Computed values

monoclinic La₅Se₅S₂ in C2/m; DFT-PBEsol; magnetization M 0.00 μB/atom
monoclinic Nb₆Si₂O₁₁ in C2/m; DFT (r2SCAN); mass density 5.77 g cm⁻³; energy relative to the most stable decomposition products 145 meV per atom; cohesive energy (E_coh) 6.60 eV per atom
Ni26Rh2Pt49Cd in P3; DFT (r2SCAN); mass density 17.19 g cm⁻³; energy relative to the most stable decomposition products -2 meV per atom; cohesive energy (E_coh) 5.40 eV per atom; total DOS at the Fermi energy 0.47 per eV per atom
RbErZnSe3 in Cmcm, (011) surface; r2SCAN+rVV10; surface energy per unit area 0.53 J/m2
CsRh5IrAl4Te2 in Pmmm; DFT (r2SCAN); bulk modulus 73 GPa
rhombohedral NaLa₁₂Sn₂VO₂₄ in R3; hybrid DFT (HSE06); computed VBM–CBM gap 1.55 eV
hexagonal PrCuO₂ in P6₃/mmc; hybrid DFT (HSE06) (remark: 4f levels left out); computed minimum direct band gap 3.82 eV
hexagonal Fe₂Al₅(101̄1) surface in P6₃/mmc; DFT (r2SCAN); surface energy per unit area 1.65 J/m2
hexagonal Os₅B₆ in P6₃/mmc; DFT (r2SCAN); mass density 15.41 g cm⁻³; energy relative to the most stable decomposition products 0 meV per atom; cohesive energy (E_coh) 7.34 eV per atom; total DOS at the Fermi energy 0.18 per eV per atom
cubic Hg₄SeS₃(110) surface in P4̄3m; DFT (r2SCAN); surface energy per unit area 0.23 J/m2
hexagonal CuVMo₂N₄ in P6̄m2; DFT (r2SCAN); ΔEf -0.65 eV per atom
monoclinic SnNbO₄ in Cm; hybrid DFT (HSE06); computed VBM–CBM gap 1.90 eV
triclinic KNaBiS₂ in P1̄; hybrid DFT (HSE06); computed minimum direct band gap 1.99 eV
Ba5Ge2N6 in C2/c; r2SCAN+rVV10; mass density 5.87 g cm⁻³; energy relative to the most stable decomposition products -3 meV per atom; cohesive energy (E_coh) 4.48 eV per atom
trigonal SiC in P3̄m1; hybrid DFT (HSE06); computed minimum direct band gap 2.83 eV; vs experimental value: SiC (cubic, F-43m): smallest direct gap 6.0 eV (300 K)
orthorhombic Li₂AgI₃ in Cmc2₁; hybrid DFT (HSE06); computed minimum direct band gap 3.69 eV